formula  symmetry  case  method  remark  result  lab value
Mg3Zn5Te8  Cm  -  PBE  -  average distance d_avg from Mg to the 4 nearest atoms 2.801 Å; average distance d_avg from Zn to the 4 nearest atoms 2.691 Å  -
monoclinic SnSiO4  P21, no. 4  N at the O position (N(O)) (site 3 of 8), 1 out of 16  PBEsol  -  energy of substitution 5.23 eV  -
BiSbSTe2  R3m  sheet, 1 layer  MACE-MPA-0+D3(BJ) (machine-learned potential)  -  E_form -0.14 eV/atom  -
orthorhombic HfZr2Ni3Al3  Amm2, no. 38  -  SevenNet-l3i5 (machine-learned potential)  -  wavenumber of the lowest-lying optical phonon at the Brillouin zone centre (negative if imaginary) 90.80 cm-1  -
NaLi2F3  P21/m  Mg substituting for Na, 1 in 4  revPBE  -  theoretical largest energy gap near the Fermi level 6.166 eV; theoretical ε(lowest unoccupied) − ε(highest occupied) 0.000 eV  -
trigonal Al2AsSb (11-20)  P3m1, no. 156  film thickness 6.3 Å  PBE  -  theoretical band-gap energy 0.54 eV  -
monoclinic CoNiAl2  C2/m, no. 12  Ga at the Ni position (Ga(Ni)), (001)-oriented, in-plane biaxial strain of +0.5%, 1 of 8 sites doped  PBEsol  doubtful  M_tot per cell 1.804 Bohr magnetons  -
rhombohedral CoAl (cobalt aluminide)  R-3m, no. 166  -  r²SCAN  -  magnetization M 0.54 μ_B/atom  -
K2Se3  Cmc21  -  PBE  doubtful: it includes the strain energy of another functional's geometry  E_form -0.76 eV/atom  -
WC-type vanadium nitride  -  -  revPBE  doubtful  DOS within ~0.2 eV of EF 0.151 states/eV per atom  -
monoclinic PdNi4 (001)  C2/m, no. 12  film thickness 10.6 Å  r²SCAN  -  magnetization M 0.71 μ_B/atom  -
trigonal In2PAs  P3m1, no. 156  -  PBEsol  -  bulk modulus B0 60 GPa  -
monoclinic Ag2Nb2N3F3  C2, no. 5  Co at the Ag position (Co(Ag)) (next to 3 F and 2 N), 25% Co-doped  PBEsol  -  M_tot per cell 2 Bohr magnetons; maximum local spin moment 1.700 Bohr magnetons  -
trigonal Zn2STe  P3m1, no. 156  I at the Te position (I(Te)) (site 2 of 2), 1 out of 8  PBEsol  -  lattice parameter a 4.064 Å; c-axis lattice parameter 13.31 Å; average distance from the dopant site to its 4 nearest neighbors 2.797 Å; atomic volume change ΔΩ/Ω0 1.341 %  -
tetragonal WIrO4 (100)  P-421m, no. 113  film thickness 6.9 Å  PBEsol  -  average nearest-neighbor distance 1.895 Å; slab thickness between the outermost nuclei 6.737 Å; shortest interatomic distance d_min 1.815 Å  -
greenockite (cadmium sulphide)  -  Mg at the Cd position (Mg(Cd)), 1 out of 18  BLYP  -  theoretical largest energy gap near the Fermi level 1.422 eV; theoretical ε(lowest unoccupied) − ε(highest occupied) 1.422 eV  undoped CdS (P63mc): band gap 2.4 eV (295 K)
monoclinic CuTe2Br (010)  P21/c, no. 14  film thickness 4.8 Å  PBE  -  surface formation energy 0.20 J/m2  -
Sn2S3Te  R-3m  neutral S vacancy, 24-atom cell, from the pure elements  r²SCAN  doubtful: it includes the strain energy of another functional's geometry  energy of formation 1.54 eV  -
trigonal ZrAlN2 (10-10)  P-3m1, no. 164  film thickness 10.4 Å  PBE  -  theoretical band-gap energy 0.00 eV  -
CoNi2  -  (0001) film, about 12 Å thick ({111} on the underlying cubic axes), with Ru for the outermost Ni  PBEsol  -  average nearest-neighbor distance 2.447 Å; geometric thickness (center to center of the outermost atoms) 10.16 Å; shortest interatomic distance between a substituted site and the remainder of the film 2.513 Å  -
hexagonal MoN (molybdenum mononitride)  P63/mmc, no. 194  W at the Mo position (W(Mo)) (site 1 of 2), 1 out of 16  PET-OMat-S (machine-learned potential)  -  energy of substitution 0.16 eV  -
monoclinic HfZr2Ti2N5  C2/m, no. 12  Ta at the Zr position (Ta(Zr)), 16.7% Ta-doped  revPBE  -  DOS within ~0.4 eV of EF 0.376 states/eV per atom  -
CrSi2  P6422  P substituting for Si, 1 in 18  LDA  doubtful: it includes the strain energy of another functional's geometry  energy of substitution 0.78 eV  -
tetragonal Ga3P2As  I-4m2, no. 119  -  r²SCAN  doubtful: it includes the strain energy of another functional's geometry  E_form -0.47 eV/atom  -